Compound  Space group  System  Functional  Vacuum work function [eV]
Pd3AuSb8  R-3  (0001) surface, 3.8 Å film  r2SCAN meta-GGA  4.31
ZrAuGa  -  (110)-oriented slab, about 13 Å thick  DFT-LDA  3.77